{"compound": "double perovskite Sr2CoNbO6", "space_group": "Fm-3m", "method": "PET-OMAD-S (machine-learned potential)", "Hill shear modulus [GPa]": 104.1, "polycrystalline Young's modulus (Hill) [GPa]": 261.9, "second-order elastic constant C11 [GPa]": 338.2, "second-order elastic constant C12 [GPa]": 101.6, "second-order elastic constant C44 [GPa]": 95.57, "Poisson's ratio (Hill)": 0.258}